Simulation summary

[HSE06 on r2SCAN geometries] amorphous In-Ga oxide (In:Ga = 1:5), Ga atom (bonded to 4 O; 3.22 Å from the defect) at an O vacancy (charge +2; the missing O was bonded to 1 In and 2 Ga; nearest metals Ga at 1.9 Å, In at 2.2 Å, Ga at 2.3 Å, Ga at 3.2 Å and Ga at 3.3 Å) (remark: such values missed their lab check; a learned potential made the glass): C_Q (e²qQ/h) of ⁷¹Ga = -8.0 MHz
[LAK on r2SCAN geometries] amorphous oxide of Ga and Zn in the atomic ratio 1:5, Ga atom (bonded to 4 O; 3.70 Å from the defect) at interstitial H (charge -1; as H on metal; nearest metals Zn at 1.6 Å, Zn at 1.7 Å, Zn at 2.5 Å, Zn at 3.0 Å and Ga at 3.0 Å) (remark: such values missed their lab check; a learned potential made the glass; usually not the lowest form at this charge; includes a lasting rearrangement of the glass): C_Q (e²qQ/h) of ⁷¹Ga = -12.6 MHz
[HSE06 on r2SCAN geometries] a-In–Ga–Zn–O with cation ratio In:Ga:Zn = 1:4:1, Ga atom (bonded to 4 O; 3.33 Å from the defect) at an O vacancy holding one H (charge +1; as H on metal; the missing O was bonded to 3 Ga and 1 Zn; nearest metals Ga at 1.8 Å, Ga at 2.0 Å, Ga at 2.4 Å, Zn at 2.6 Å and Ga at 3.6 Å) (remark: such values missed their lab check; a learned potential made the glass): C_Q (e²qQ/h) of ⁷¹Ga = 11.6 MHz
[LAK on r2SCAN geometries] amorphous oxide of In and Ga in the atomic ratio 1:2, Ga atom (bonded to 5 O; 2.69 Å from the defect) at an O vacancy holding two H (charge +2; as one H on metal and a hydroxyl; the missing O was bonded to 2 Ga; nearest metals Ga at 1.8 Å, Ga at 2.0 Å, Ga at 2.7 Å, In at 3.3 Å and In at 3.5 Å) (remark: such values missed their lab check; a learned potential made the glass): C_Q (e²qQ/h) of ⁷¹Ga = 14.6 MHz
[HSE06 on r2SCAN geometries] amorphous oxide of Ga and Zn in the atomic ratio 1:1, Ga atom (bonded to 4 O at 1.86 to 1.92 Å), undefected host, quenched structure no. 6 (remark: such values missed their lab check; a learned potential made the glass): C_Q (e²qQ/h) of ⁷¹Ga = -16.3 MHz
[HSE06 on r2SCAN geometries] amorphous oxide of Ga and Zn in the atomic ratio 2:1, Ga atom (bonded to 4 O at 1.82 to 1.96 Å), undefected host, quenched structure no. 3 (remark: such values missed their lab check; a learned potential made the glass): C_Q (e²qQ/h) of ⁷¹Ga = 18.8 MHz
[DFT (r2SCAN)] a-In–Ga–Zn–O with cation ratio In:Ga:Zn = 1:3:2, Ga atom (bonded to 4 O; 1.61 Å from the defect) at an O vacancy (charge 0; the missing O was bonded to 3 Ga; nearest metals Ga at 1.6 Å, Ga at 2.5 Å, Zn at 2.6 Å, Ga at 2.6 Å and Ga at 3.3 Å) (remark: such values missed their lab check; a learned potential made the glass): C_Q (e²qQ/h) of ⁷¹Ga = 43.8 MHz, EFG asymmetry parameter η = 0.32
[DFT (r2SCAN)] amorphous Ga2O3, Ga atom (bonded to 4 O at 1.81 to 1.88 Å), defect-free, quenched sample 6 (remark: such values missed their lab check; a learned potential made the glass): C_Q (e²qQ/h) of ⁷¹Ga = 13.6 MHz, EFG asymmetry parameter η = 0.54
[DFT (r2SCAN)] a-In–Ga–Zn–O with cation ratio In:Ga:Zn = 10:1:1, Ga atom (with a share of the trapped electrons; neighbours O at 1.85, 1.90 and 1.94 Å; nearest metal Ga at 2.67 Å; 1.68 Å from the defect) at an O vacancy (charge 0; the missing O was bonded to 2 Ga and 1 Zn; nearest metals Ga at 1.5 Å, Ga at 1.7 Å, Zn at 2.1 Å, Ga at 3.2 Å and In at 3.5 Å) (remark: such values missed their lab check; a learned potential made the glass; it may ionize in a larger cell): C_Q (e²qQ/h) of ⁷¹Ga = 18.4 MHz, EFG asymmetry parameter η = 0.56
[DFT (r2SCAN)] amorphous oxide of Ga and Zn in the atomic ratio 5:1, Ga atom (bonded to 5 O; 3.21 Å from the defect) at an O vacancy (charge +2; the missing O was bonded to 2 Ga and 1 Zn; nearest metals Zn at 2.1 Å, Ga at 2.4 Å, Ga at 2.6 Å, Ga at 2.9 Å and Ga at 3.2 Å) (remark: such values missed their lab check; a learned potential made the glass): C_Q (e²qQ/h) of ⁷¹Ga = 13.0 MHz, EFG asymmetry parameter η = 0.69
[DFT (r2SCAN)] amorphous Ga-Zn oxide (Ga:Zn = 1:2), Ga atom (bonded to 4 O; 3.60 Å from the defect) at an O vacancy with one H 2.4 Å away (charge -1; as H on metal; the missing O was bonded to 1 Ga and 3 Zn; the metals nearest to the vacant site are Zn at 1.6 Å, Ga at 1.8 Å, Zn at 2.0 Å, Zn at 2.5 Å and Zn at 3.5 Å) (remark: such values missed their lab check; a learned potential made the glass; metals trap two of the electrons, and in HSE06 such forms are almost never as stable as charge +1): C_Q (e²qQ/h) of ⁷¹Ga = 12.5 MHz, EFG asymmetry parameter η = 0.49
[DFT (r2SCAN)] a-In–Ga–Zn–O with cation ratio In:Ga:Zn = 3:2:1, Ga atom (neighbours O at 1.84, 1.84 and 1.88 Å; H at 1.65 Å; nearest metal In at 3.18 Å; 1.65 Å from the defect) at an O vacancy holding two H (charge 0; as two H on metals; the missing O was bonded to 2 In, 1 Ga and 1 Zn; nearest metals Zn at 1.7 Å, Ga at 2.0 Å, In at 2.8 Å, In at 2.8 Å and In at 3.2 Å) (remark: such values missed their lab check; a learned potential made the glass; includes a lasting rearrangement of the glass; the sign means little, as η is near 1): C_Q (e²qQ/h) of ⁷¹Ga = -11.0 MHz, EFG asymmetry parameter η = 0.87